First-principles data

| crystal | case | theory | instantaneous restoring force experienced by S at time 8.13 fs [eV/Å] | instantaneous restoring force experienced by S at time 17.01 fs [eV/Å] | instantaneous restoring force experienced by S at time 25.47 fs [eV/Å] | instantaneous restoring force experienced by S at time 37.99 fs [eV/Å] | instantaneous restoring force experienced by S at time 54.43 fs [eV/Å] | instantaneous restoring force experienced by S at time 71.41 fs [eV/Å] |
|---|---|---|---|---|---|---|---|---|
| initially clean Mo(100) with 5.1 S atoms added per nm² | recoil ejection of S from the surface, kick along the outward normal to the S atom, which has 5 S-Mo bonds to the surface and is outermost, 0.79 nm² cell at 0 K, one trajectory after a recoil of 7.471 eV | r2SCAN molecular dynamics | 2.22 | 3.09 | 3.29 | 2.76 | 1.21 | 0.80 |